| Formula | Space group | Case | Theory | Energy of substitution [eV] |
|---|---|---|---|---|
| Cd5HgO6 | C2/m | Ga substituting for Cd (site 2 of 3), 1 in 15 | PET-MAD-S 1.6 (machine-learned potential) | -1.59 |
| tetragonal Y3ScAl4 | P4/mmm | Sn-on-Al substitution (8-fold site), 1 of 16 replaced | DFT-r2SCAN | -0.23 |